DFT results

Formula, System, Theory, Remark, Result
the reaction IrCp(CO)2* → Ir(cyclo[CCHCHCHCH])(CO)2* + H* on Ir(211) precovered with 1.6 (Cp) per nm², 1.82 nm² cell, harmonic transition-state theory on rev-vdW-DF2, "this method missed its lab check on clean surfaces' barriers; may be too fast, as any rise to the separated fragments isn't counted", "log10 of the forward rate constant in s⁻¹ at 200 °C 8.3; log10 of the forward rate constant in s⁻¹ at 300 °C 9.2; log10 of the forward rate constant in s⁻¹ at 400 °C 9.7; log10 of the reactive sticking probability at 300 °C, assuming no blocking by the layer 0.0"
reaction N2H4* → 2 NH2* on Ru(10-15) precovered with 2.2 tmm per nm², "1.35 nm² cell, tmm: trimethylenemethane", harmonic transition-state theory on rev-vdW-DF2, this method missed its lab check on clean surfaces' barriers; the layer rearranges into a lower form than its reference; the layer has a lower arrangement that the search missed; counts from the reactant's rearranged layer; the search may have missed a lower arrangement of the layer, log10 of the forward rate constant in s⁻¹ at 200 °C 8.7; log10 of the forward rate constant in s⁻¹ at 300 °C 9.6; log10 of the forward rate constant in s⁻¹ at 400 °C 10.1
reaction Rh(acac)(cod)* → Rh(acac)* + cod* on Rh(211) precovered with 7.9 NH per nm², "1.78 nm² cell, acac: acetylacetonate, cod: 1,5-cyclooctadiene", harmonic transition-state theory on rev-vdW-DF2, "this method missed its lab check on clean surfaces' barriers; the surface itself rearranges; the path may rise further; only an estimate, as no saddle converged; may be too fast, as any rise to the separated fragments isn't counted", "log10 of the forward rate constant in s⁻¹ at 200 °C -5.6; log10 of the forward rate constant in s⁻¹ at 300 °C -2.5; log10 of the forward rate constant in s⁻¹ at 400 °C -0.3; log10 of the reactive sticking probability at 300 °C, assuming no blocking by the layer -9.5"
decomposition of surface-bound HCHO to surface-bound CH₂ and O on Mo(110) with 8.9 coadsorbed Cl atoms per nm², simulation cell of 1.12 nm² in the surface plane, harmonic transition-state theory on rev-vdW-DF2, "this method missed its lab check on clean surfaces' barriers; the layer rearranges into a higher form than its reference, and a lower one may exist", log10 of the forward rate constant in s⁻¹ at 200 °C 7.9; log10 of the forward rate constant in s⁻¹ at 300 °C 8.8; log10 of the forward rate constant in s⁻¹ at 400 °C 9.5; log10 of the backward rate constant in site⁻¹ s⁻¹ at 300 °C and unit coverages -4.3
dissociation of acac* to CH₃C(O)CHC(CH₂)O* + H* on the Ni₂Al₃(101̄1) surface with Al termination, acac: acetylacetonate, harmonic transition-state theory on r2SCAN+rVV10//rev-vdW-DF2, the same calculation in rev-vdW-DF2 missed its lab check on barriers, log10 of the forward rate constant in s⁻¹ at 200 °C 4.3; log10 of the forward rate constant in s⁻¹ at 300 °C 5.7; log10 of the forward rate constant in s⁻¹ at 400 °C 6.7; log10 of the backward rate constant in site⁻¹ s⁻¹ at 300 °C and unit coverages -1.2
the reaction CHCCHCHO* → CHCHCCH* + O* on Pt(111), -, harmonic transition-state theory on optB88-vdW//rev-vdW-DF2, the same calculation in rev-vdW-DF2 missed its lab check on barriers, log10 of the forward rate constant in s⁻¹ at 200 °C -3.8; log10 of the forward rate constant in s⁻¹ at 300 °C -0.9; log10 of the forward rate constant in s⁻¹ at 400 °C 1.1; log10 of the backward rate constant in site⁻¹ s⁻¹ at 300 °C and unit coverages 4.1
reaction Al(CH₃)₂Cl* → Al(CH₃)Cl* + CH₃* on Al-terminated RuAl(100) whose surface already holds 11.2 CO per nm², simulation cell of 1.07 nm² in the surface plane, harmonic transition-state theory on r2SCAN+rVV10//rev-vdW-DF2, "the same calculation in rev-vdW-DF2 missed its lab check on clean surfaces' barriers; the layer rearranges into a higher form than its reference, and a lower one may exist; the barrier may be far too high, as the top wasn't joined to the reactant; no saddle, as the path falls straight to the products; may be too fast, as any rise to the separated fragments isn't counted", "log10 of the forward rate constant in s⁻¹ at 200 °C -21.9; log10 of the forward rate constant in s⁻¹ at 300 °C -16.4; log10 of the forward rate constant in s⁻¹ at 400 °C -12.6; log10 of the reactive sticking probability at 300 °C, assuming no blocking by the layer -30.6"
the reaction SiH3CH3* → SiH2CH3* + H* on Si-terminated C54-TiSi2(111) precovered with 8.8 Br per nm², 1.36 nm² cell, harmonic transition-state theory on r2SCAN+rVV10//rev-vdW-DF2, the same calculation in rev-vdW-DF2 missed its lab check on clean surfaces' barriers; the surface itself rearranges; an adsorbed state may be short-lived; the layer has a lower arrangement that the search missed; the search may have missed a lower arrangement of the layer; may include a further rebuilding of the surface; the layer is metastable, log10 of the forward rate constant in s⁻¹ at 200 °C 0.0; log10 of the forward rate constant in s⁻¹ at 300 °C 1.9; log10 of the forward rate constant in s⁻¹ at 400 °C 3.2